{"compound": "Cu", "space_group": "Fm-3m", "system": "interstitial-substitutional N-P pair (P on the Cu site), 108-site supercell, 3.34 Å apart, sharing 3 host neighbours, N beside 6 Cu", "method": "DFT (r2SCAN)", "displacement of P from the ideal lattice site [angstrom]": 0.21}